When interstitial H near the SiO2/Si0.75Ge0.25(001) interface, with the Si0.75Ge0.25 strained to Si (0.9 Å into the Si0.75Ge0.25 from interface 2, bonded to 2 Si at charge +1, bonded to 1 Si at charge -1) is calculated with HSE06 (remark: one site in one model; this method missed its lab check), the disproportionation energy U_eff for 2 D^q → D^(q+1) + D^(q−1), q = 0 is -0.34 eV.
When the elementary step CNC(CH3)NC* + * → CH3CNC* + CN* on Ru(0001) is calculated with optB88-vdW//rev-vdW-DF2 (remark: the same calculation in rev-vdW-DF2 missed its lab check), the reaction barrier measured from the adsorbed reactant is 1.50 eV.
We ran CCSD(T)//ωB97X-D3(BJ) on electron-impact dissociative attachment of CoF2Cl gas forming CoFCl and F⁻ (remark: not checked against measurements) and found that its thermochemical threshold E_th(0 K) is -0.25 eV.
We ran ωB97M-V//ωB97X-D3(BJ) on the gas-phase dissociation HfCp2Cl2⁻ → HfCp2Cl⁻ + Cl (remark: not checked against measurements) and found that its dissociation energy (T = 0 K) is 4.88 eV.
We ran optB88-vdW//rev-vdW-DF2 on the reaction PO* → O* + P* on Si-terminated IrSi(011) (axes b < a < c) (remark: not checked against measurements) and found that its reaction energy for separately adsorbed reactants and products is 1.38 eV.
When hydrogen interstitial (H_i) in amorphous In-Zn oxide with In:Zn = 1:3 (153-atom sample no. 5, Fermi level at the conduction band minimum, against ½H2) is calculated with DD-PBE0 (remark: a learned potential made the glass; not checked against measurements), the ΔE_f of the most stable configuration among the sites, q = +1 is -0.98 eV, the minimum formation energy across sites in the -1 charge state, excluding non-hydride configurations at -1 is 0.85 eV and the formation energy E_f at the most favorable site for OH with two neighboring trapped electrons at charge -1 is 0.02 eV.
We ran LAK on r2SCAN geometries on an In atom (neighbours O at 2.06, 2.15, 2.15, 2.38 and 2.40 Å; nearest metal Ga at 3.01 Å; 1.93 Å from the defect) with the most spin in its sphere at an O vacancy (charge +1; the missing O was bonded to 2 In and 1 Ga; nearest metals Ga at 1.3 Å, In at 1.9 Å, In at 2.7 Å, Ga at 3.3 Å and Zn at 3.6 Å) in amorphous InGaZnO4 with a low mass density of 5.53 g cm⁻³ (remark: not checked against measurements; a learned potential made the glass; the isotropic part lacks core polarization; this form is never the stable one in HSE06) and found that its ¹¹⁵In isotropic hyperfine coupling constant is 1779 MHz, its smallest-magnitude principal value of the ¹¹⁵In hyperfine tensor is 1704 MHz, its middle eigenvalue of the In-115 hyperfine matrix (ordered by magnitude) is 1707 MHz and its strongest principal hyperfine coupling to the indium-115 nucleus is 1924 MHz.
We ran rev-vdW-DF2 on CH3NCCH2 adsorbed on the Al/Ni-terminated NiAl(110) surface (remark: this method missed its lab check on binding energies) and found that its free energy of adsorption with harmonic vibrational contributions at 200 °C and 10 Pa is -0.46 eV, its free energy of adsorption with harmonic vibrational contributions at 300 °C and 10 Pa is -0.16 eV and its free energy of adsorption with harmonic vibrational contributions at 400 °C and 10 Pa is 0.13 eV.
When gaseous Hf(OMe)4(AsH3) (name: (arsine)tetramethoxohafnium) is calculated with binary-encounter-Bethe (BEB) theory on Hartree-Fock orbitals with an ωB97M-V threshold (remark: not checked against measurements; Hartree-Fock's electronic state may differ from DFT's), the total electron impact ionisation cross-section at 70 eV is 25.5 Å², the total electron impact ionisation cross-section at 100 eV is 25.3 Å², the total electron impact ionisation cross-section at 200 eV is 20.7 Å², the total electron impact ionisation cross-section at 500 eV is 12.4 Å² and the total electron impact ionisation cross-section at 1000 eV is 7.57 Å².
We ran scalar-relativistic PBE0 on the Sr–Y pair (neutral atoms, isolated) (lowest electronic state found, relative to the separate atoms) (remark: not checked against measurements) and found that its interatomic potential energy U(r) at r = 1.3 Å is 65.59 eV, its interatomic potential energy U(r) at r = 1.4 Å is 45.48 eV, its interatomic potential energy U(r) at r = 1.5 Å is 31.62 eV, its interatomic potential energy U(r) at r = 1.6 Å is 22.00 eV, its interatomic potential energy U(r) at r = 1.8 Å is 10.72 eV and its interatomic potential energy U(r) at r = 2 Å is 5.376 eV.
When the elementary step W(CO)4* + * → W(CO)3* + CO* on W(110) is calculated with r2SCAN+rVV10//rev-vdW-DF2 (remark: this method puts whole depositions too far uphill), the reaction energy for separately adsorbed reactants and products is -0.13 eV.
We ran scalar-relativistic r2SCAN on the O–Lu pair (neutral atoms, isolated) (lowest electronic state found, the interaction energy over the bare nuclei's repulsion) (remark: not checked against measurements) and found that its screening function Φ(R = 0.5 Å) is 0.0508, its screening function Φ(R = 0.6 Å) is 0.0332, its screening function Φ(R = 0.7 Å) is 0.0214, its screening function Φ(R = 0.8 Å) is 0.0136, its screening function Φ(R = 0.9 Å) is 0.00850 and its screening function Φ(R = 1 Å) is 0.00522.
We ran optB88-vdW//r2SCAN+rVV10 on the reaction MoCl5 → MoCl4* + Cl* at a full inhibitor layer of butanal (bound by butanal → C4H7O* + ½ H2; 5.6 per nm²) on bare TiN(100) slab (1.78 nm² cell) (remark: not checked against measurements; from a constrained structure, not a true saddle; the inhibitors move aside, over an unknown barrier; the top may be a constrained point on the way into the layer) and found that its TS energy relative to separated reactants is -0.78 eV and its shift of the transition-state energy by the inhibitor, inhibited less uninhibited surface, each at its best site is 4.29 eV.
We ran PBE0-D3(BJ) on gaseous [BMeCl2]2 and found that its B-C bond distance, center to ligand is 1.548 Å, its B-Cl bond distance, center to ligand is 1.749 Å, its central B atomic charge from intrinsic atomic orbitals is 0.24 e, its Q_Bader of the central B is 2.04 e and its M–M distance, where M is the central atom is 3.753 Å.
We ran r2SCAN+rVV10 on the reaction O-[C3H9Si]* + SiH(NMe2)3 → O-SiH(NMe2)2* + [C3H9Si]NMe2 (SiH(NMe2)3 = tris(dimethylamino)silane) at a full inhibitor layer of (dimethylamino)trimethylsilane (bound by SiMe3(NMe2) + H* → SiC3H9* + C2H7N; 2.8 per nm²) on amorphous SiO2 surface with an OH density of 4.1 nm⁻² (1.45 nm² cell) (remark: one patch of a glass that a learned potential made; the slab has a lower form) and found that its shorter of the two Si-N distances involved in the reaction at the transition state is 1.91 Å, its longer reacting Si–N bond distance at the saddle point is 1.96 Å, its shorter of the two Si-O distances involved in the reaction at the transition state is 2.09 Å and its longer reacting Si–O bond distance at the saddle point is 2.17 Å.
We ran PBEsol + non-self-consistent spin-orbit coupling on rescaled r2SCAN geometries on a substrate-free layer, 0.59 nm thick, parallel to the (001) plane of tetragonal niobium arsenide [No. 109] (4 atomic layers, unlike faces with the top one Nb-terminated, with 8.3 F atoms/nm² adsorbed in an ordered layer on the top face, 300 K, current along the less conductive in-plane <100> axis) (remark: not checked against measurements; functionals differ widely on its moments) and found that its G_ball/W is 1.91 G₀/nm, its G_ballistic/A is 0.253 ×10¹⁵ S/m², its ballistic G/A as a fraction of the bulk value is 5.45 and its CRTA conductivity divided by the bulk value at identical τ is 2.27.
When gaseous YOF (name: fluorooxoyttrium) is calculated with ωB97M-V//ωB97X-D3(BJ), the O 2p contribution to the orbital from which the electron is removed in vertical ionisation is 82 %, the Y 4d contribution to the orbital from which the electron is removed in vertical ionisation is 5 %, the fraction of the vertically ionized orbital outside the occupied free-atom shells is 6 % and the RMS radius of the orbital vacated by vertical ionization is 1.2 Å.
We ran r2SCAN on an In atom (bonded to 5 O; 3.05 Å from the defect) at an O vacancy (charge +2; the missing O was bonded to 1 In, 1 Ga and 2 Zn; nearest metals Zn at 2.1 Å, Zn at 2.2 Å, In at 2.4 Å, Ga at 2.5 Å and In at 3.0 Å) in a-InGaZnO (In:Ga:Zn = 2:1:3) (remark: such values missed their lab check, which had only other elements; a learned potential made the glass) and found that its ¹¹⁵In quadrupolar coupling constant C_Q is 167 MHz and its EFG tensor asymmetry is 0.82.
We ran RPBE//rev-vdW-DF2 on CoO(tmeda) adsorbed on Co(0001) (tmeda: tetramethylethylenediamine) (remark: the same calculation in rev-vdW-DF2 missed its lab check) and found that its E_f [Co(s)/CH4(g)/NH3(g)/H2O(g)/H2(g) references] is 7.47 eV.
When a Zn atom (with a share of the trapped electrons; neighbours O at 1.99, 2.01 and 2.05 Å; nearest metal Zn at 2.64 Å; 1.55 Å from the defect) at an O vacancy (charge 0; the missing O was bonded to 1 In and 3 Zn; nearest metals Zn at 1.5 Å, Zn at 1.7 Å, Zn at 1.7 Å, Zn at 2.7 Å and In at 3.0 Å) in amorphous indium zinc oxide with an atomic In:Zn ratio of 1:1 is calculated with HSE06 ΔSCF on r2SCAN geometries (remark: not checked against measurements; a learned potential made the glass; it may ionize in a larger cell; includes a lasting rearrangement of the glass), the E_B(Zn 2p) − ⟨E_B(Zn 2p, defect-free film)⟩ is -0.10 eV.
We ran r2SCAN on an In atom (neighbours O at 2.05, 2.09, 2.15, 2.22 and 2.23 Å; nearest metal In at 3.13 Å; 3.96 Å from the defect) at an O vacancy (charge +1; the missing O was bonded to 2 In and 1 Zn; nearest metals In at 1.6 Å, Zn at 2.1 Å, In at 2.5 Å, In at 2.6 Å and Zn at 2.7 Å) in amorphous indium zinc oxide with an atomic In:Zn ratio of 5:1 (remark: a learned potential made the glass; it may ionize in a larger cell; this form is never the stable one in HSE06) and found that its l = 0 component of the spin population in the atom's PAW augmentation sphere is 0.003 electrons, its p component of the local spin magnetization in the PAW sphere is 0.002 electrons and its d-projected spin population within the atomic PAW sphere is 0.001 electrons.
When Sb-doped wurtzite GaN with Sb on 33.3% of cation sites (stress-free, one quasi-random Ga32Sb16N48 cell, single domain) is calculated with r2SCAN (remark: not checked against measurements), the e31 is -0.63 C m⁻², the e15 is 0.16 C m⁻² and the piezoelectric modulus e31,f of a laterally clamped film is -0.30 C m⁻².
We ran B2GP-PLYP-D3(BJ)//ωB97X-D3(BJ) on the gas-phase dissociative electron attachment e⁻ + HfMeF2 → HfF2⁻ + CH3 (remark: not checked against measurements) and found that its thermochemical threshold E_th(0 K) is 2.15 eV.
We ran B3LYP-D4/C-PCM on the aqueous oxidation of the Si-Si bond of SiH(OH)-SiH2 in the ring SiH(OH)(SiH2)4 (a cluster model of amorphous silicon) by H2O2 (3 further explicit waters, etchant at 1 mol/L, multistep oxidation) (remark: this method missed its lab check) and found that its Gibbs free energy at 25 °C of the upper point relative to the lower point (points taken from the ωB97M-V barrier) is 76.9 kJ/mol.
We ran r2SCAN+rVV10 on SiMe3Cl adsorbed on AlN(0001), with NH2 on three in four of the top Al atoms and NH3 on the rest (coverage 1.00 per nm², intact) (remark: the slab has an unscreened polarization field) and found that its total Bader charge summed over the adsorbate atoms, net of nuclear charge is -0.01 e and its change in vacuum level on adsorption is -0.31 eV.
When a bilayer van der Waals heterostructure of HfS2 on GaS with parallel AbbA BcA stacking (sites lettered from the bottom, anions in capitals, strained to a common lattice) is calculated with optB86b-vdW (remark: not checked against measurements), the VBM relative to the vacuum level above is -6.307 eV and the E_CBM − E_vac (top side) is -5.332 eV.
We ran r2SCAN ΔSCF on r2SCAN+rVV10 geometries on an O atom (in C5HF6O2; bonded to C, and to Hf of the surface; one of 2 alike) of reacted hexafluoroacetylacetone (enol) (split into C5HF6O2 (on Hf) and H (on O)) on HfO2(-111) (monoclinic, clean surface) (coverage 0.76 per nm²) (remark: its lab check passed, but had no case like this; other products may be lower; less sure, as electrons probably drifted into a level that the hole pulls down) and found that its BE(O 1s) relative to E_vac of the surface prior to adsorption (single-line experimental calibration) is 537.41 eV, its ΔE_B(O 1s) relative to the substrate line is 1.93 eV and its final-state (screening) contribution to the O 1s binding energy shift from the substrate line is 0.72 eV.
When a vacancy of Al in alpha-Al2O3 [R-3c] (net spin 2 μB at charge -1 and 1 μB at charge -2, in a metastable form at charge -1) is calculated with DD-r2SCAN (remark: such values missed their lab check), the free-to-bound emission linewidth at 0 K (electron capture in charge state -1) is 0.84 eV and the spectral width of the emission at T = 0 K (h⁺ capture, initial q = -2) is 0.76 eV.
We ran r2SCAN+rVV10 on Pd lattice-matched in-plane to an W(110) substrate (remark: this method missed its lab check on wetting; this method wrongly makes the bulk metal magnetic) and found that its ΔE_f (ML 1) per atom vs. unstrained bulk metal, negative for wetting is -0.89 eV, its film growth energy per atom for monolayer 2, referenced to the relaxed bulk metal is 0.01 eV, its film growth energy per atom for monolayer 3, referenced to the relaxed bulk metal is 0.17 eV and its first-monolayer wetting energy per unit area relative to the bulk metal (negative = wetting) is -2.02 J/m2.
We ran DD-PBE0 on the O-site Cl dopant in amorphous InGaZnO (In/Ga/Zn = 3/2/1) (at an O site originally bonded to Ga at 1.97 Å, In at 2.12 Å, In at 2.19 Å, In at 2.22 Å) (remark: a learned potential made the glass; not checked against measurements; one site in one model) and found that its reaction energy E_r for occupying the vacant O site from ½Cl2 (charge state going from 0 to +1, electron chemical potential at the CBM, negative if downhill) is -1.33 eV and its reaction energy E_r for occupying the vacant O site from ½Cl2 (charge state going from +2 to +1, electron chemical potential at the CBM, negative if downhill) is -1.88 eV.
When gaseous Sn(OMe)3⁻ (singlet, anion of: trimethoxotin) is calculated with ωB97X-D3(BJ), the Hirshfeld charge q(Sn) is 0.26 e and the partial charge on each coordinated methoxy group in the Hirshfeld scheme is -0.42 e.
We ran r2SCAN on gallium-site niobium (Nb_Ga) in gallium nitride (net spin 0 μB at charge +2 and 1 μB at charge +1) (remark: such values missed their lab check) and found that its spectral width of the emission at T = 0 K (h⁺ capture, initial q = +1) is 0.43 eV.